crystal	symmetry	method	density of states within about 0.2 eV of the Fermi level [states/eV per atom]	mean Fermi velocity [10⁵ m/s]	energy relative to the R3m structure [meV/atom]
hexagonal GeC	P-6m2, #187	MS-PBEl	0.355	10.37	1230